An O vacancy holding one H (charge 0; as H on metal; the missing O was bonded to 3 In; nearest metals In at 2.1 Å, In at 2.1 Å, In at 2.2 Å, Zn at 2.9 Å and Ga at 3.5 Å) in a-InGaZnO4 (cooling rate 3 K/ps) was studied in LAK on r2SCAN geometries (remark: not checked against measurements; a learned potential made the glass; it may ionize in a larger cell; this form is never the stable one in HSE06), where its root-mean-square width of the entire electron spin resonance spectrum arising from indium, gallium and hydrogen hyperfine interactions equals 145.4 mT, its rms EPR linewidth ΔB_rms (whole pattern, In, Ga and H hyperfine structure, top-contributing nucleus left out) equals 96.4 mT and its participation ratio (PR) of the spin density as a fraction of a roughly 170-atom cell equals 0.092.